DFT results

[r2SCAN] orthorhombic BaGa3Rh2 in Cmcm: optical reflectivity R at 450 nm = 48 %, optical reflectivity R at 550 nm = 53 %, optical reflectivity R at 633 nm = 57 %, optical reflectivity R at 650 nm = 57 %
[r2SCAN] tetragonal Cu4MgSc5 in P4/mmm: optical reflectivity R at 450 nm = 32 %, optical reflectivity R at 550 nm = 49 %, optical reflectivity R at 633 nm = 53 %, optical reflectivity R at 650 nm = 54 %
[r2SCAN] tetragonal In2SnY in P4/mmm: optical reflectivity R at 450 nm = 70 %, optical reflectivity R at 550 nm = 70 %, optical reflectivity R at 633 nm = 69 %, optical reflectivity R at 650 nm = 68 %
[r2SCAN] trigonal As2C2NbTa3 in P3m1: optical reflectivity R at 450 nm = 46 %, optical reflectivity R at 550 nm = 52 %, optical reflectivity R at 633 nm = 55 %, optical reflectivity R at 650 nm = 55 %
[r2SCAN] orthorhombic AgAuCa2 in Amm2: optical reflectivity R at 450 nm = 59 %, optical reflectivity R at 550 nm = 56 %, optical reflectivity R at 633 nm = 59 %, optical reflectivity R at 650 nm = 59 %
[r2SCAN] hexagonal Bi3Sc3Zr2 in P6_3/mcm: optical reflectivity R at 450 nm = 40 %, optical reflectivity R at 550 nm = 43 %, optical reflectivity R at 633 nm = 43 %, optical reflectivity R at 650 nm = 43 %
[r2SCAN] tetragonal AuPd2Sb in P4/mmm: optical reflectivity R at 450 nm = 57 %, optical reflectivity R at 550 nm = 59 %, optical reflectivity R at 633 nm = 61 %, optical reflectivity R at 650 nm = 62 %
[r2SCAN] tetragonal BiIn5Sn4 in P4/mmm: optical reflectivity R at 450 nm = 85 %, optical reflectivity R at 550 nm = 85 %, optical reflectivity R at 633 nm = 82 %, optical reflectivity R at 650 nm = 81 %